Computed values

exit-channel complex of the gas-phase NbF5 + TiCl4 → NbClF4 + TiCl3F ligand exchange, total electron spin 0 | ωB97X-D3(BJ) | entropy relative to the separated reactants at 298 K and 1 bar -158.2 J/(mol K) | length of the additional F-Ti bond between the two reactants 2.09 Å | Mayer bond order of the additional F–Ti bond between the two reactants 0.32 | sum of Hirshfeld charges on the atoms of the first reactant -0.05 e
the reactant complex of the gas-phase abstraction HfI4 + SiH3 → HfI3 + SiH3I, doublet | ωB97X-D3(BJ) | entropy relative to the separated reactants at 298 K and 1 bar -143.0 J/(mol K) | length of the additional Hf-Si bond between the two reactants 2.95 Å | Mayer bond order of the additional Hf–Si bond between the two reactants 0.38 | sum of Hirshfeld charges on the atoms of the first reactant 0.02 e | sum of atomic spin populations over the first reactant 0.49
reactant complex (RC) for the ligand-exchange reaction MoOCl3 + SiH(CH3)3 → MoH(O)Cl2 + SiCl(CH3)3 in the gas phase, calculated as a doublet | ωB97X-D3(BJ) | entropy relative to the separated reactants at 298 K and 1 bar -172.7 J/(mol K) | length of the additional Mo-Si bond between the two reactants 3.25 Å | Mayer bond order of the additional Mo–Si bond between the two reactants 0.16 | sum of Hirshfeld charges on the atoms of the first reactant -0.17 e | sum of atomic spin populations over the first reactant 0.99
GaF3···HI precursor complex on the gas-phase protolysis pathway to GaF2I + HF, total electron spin 0 | ωB97X-D3(BJ) | entropy relative to the separated reactants at 298 K and 1 bar -98.4 J/(mol K) | sum of Hirshfeld charges on the atoms of the first reactant -0.34 e
an intermediate of the gas-phase ligand exchange Rh(CH2CHCH2)(CO)2 + AlH3 → RhH(CO)2 + AlH2(CH2CHCH2), singlet, with both the old and the new bonds | ωB97X-D3(BJ) | entropy relative to the separated reactants at 298 K and 1 bar -145.3 J/(mol K) | length of the additional Rh-Al bond between the two reactants 2.72 Å | Mayer bond order of the additional Rh–Al bond between the two reactants 0.31 | sum of Hirshfeld charges on the atoms of the first reactant 0.17 e
post-abstraction complex for WCl6 + CH3 → WCl5 + CH3Cl (gas phase), calculated as a doublet | ωB97X-D3(BJ) | entropy relative to the separated reactants at 298 K and 1 bar -107.7 J/(mol K) | sum of Hirshfeld charges on the atoms of the first reactant -0.15 e | sum of atomic spin populations over the first reactant 1.00
intermediate of the gas-phase ligand exchange Ru(CH3)Cp(CO)2 + AlH3 → RuH(CH3)(CO)2 + AlH2Cp, spin singlet, original and newly formed bonds coexisting | ωB97X-D3(BJ) | entropy relative to the separated reactants at 298 K and 1 bar -146.8 J/(mol K) | length of the additional Ru-Al bond between the two reactants 2.44 Å | Mayer bond order of the additional Ru–Al bond between the two reactants 0.55 | length of the additional Ru-H bond between the two reactants 1.75 Å | Mayer bond order of the additional Ru–H bond between the two reactants 0.41 | sum of Hirshfeld charges on the atoms of the first reactant -0.04 e
RuO3···Si(O)(OSiH3)3 product complex formed from RuO4 and Si(OSiH3)3 in the gas phase, doublet; second reactant: a molecular model of an E′ centre, which is a threefold Si with an unpaired electron; surface modeled: silica | ωB97X-D3(BJ) | entropy relative to the separated reactants at 298 K and 1 bar -181.6 J/(mol K) | sum of Hirshfeld charges on the atoms of the first reactant -0.12 e | sum of atomic spin populations over the first reactant 0.98
reactant complex for gas-phase oxidative addition of SiH2Cl2 to Ru(C6H6) to give Ru(SiH2Cl)(C6H6)Cl, multiplicity = 3 | ωB97X-D3(BJ) (ωB97X-V for some structures) | entropy relative to the separated reactants at 298 K and 1 bar -124.8 J/(mol K)
reactant complex of the gas-phase silylation Cu(Me-amd) + Si2H6 → Cu(SiH3) + SiH3N(C(CH3)(NCH3))(CH3), singlet; Me-amd: N,N'-dimethylacetamidinate | ωB97X-D3(BJ) | entropy relative to the separated reactants at 298 K and 1 bar -156.1 J/(mol K) | length of the additional Cu-Si bond between the two reactants 2.25 Å | Mayer bond order of the additional Cu–Si bond between the two reactants 0.67 | sum of Hirshfeld charges on the atoms of the first reactant 0.11 e
post-abstraction complex for IrF6 + CH3 → IrF5 + CH3F (gas phase), multiplicity = 3 | ωB97X-D3(BJ) | entropy relative to the separated reactants at 298 K and 1 bar -107.4 J/(mol K) | sum of Hirshfeld charges on the atoms of the first reactant -0.29 e | sum of atomic spin populations over the first reactant 2.00
product complex of the gas-phase oxygen transfer MoO2Br2 + CO → MoOBr2 + CO2, total electron spin 0 | ωB97X-D3(BJ) (remark: spin-contaminated) | entropy relative to the separated reactants at 298 K and 1 bar -111.5 J/(mol K) | O-O bond length for the extra bond linking the two reactants 2.32 Å | additional inter-reactant O–O bond order (Mayer) 0.21 | sum of Hirshfeld charges on the atoms of the first reactant -0.28 e | magnitude of the net spin population on the first reactant's atoms 0.00